| formula | system | theory | remark | O 1s binding energy shift in the initial-state approximation, relative to the O mean in the pristine film [eV] | defect-induced initial-state shift in the O 1s binding energy of the same atom [eV] |
|---|---|---|---|---|---|
| am-InGaZnO4 | O atom (bonded to 1 Ga and 2 Zn; 3.44 Å from the defect) at an O vacancy (charge 0; the missing O was bonded to 1 Ga and 2 Zn; nearest metals Zn at 1.8 Å, Zn at 2.4 Å, Ga at 3.5 Å, Zn at 3.6 Å and Zn at 3.6 Å) | DFT (r2SCAN) | not checked against measurements; a learned potential made the glass; it may ionize in a larger cell; includes a lasting rearrangement of the glass; with the core hole its sign may differ | 0.20 | 0.38 |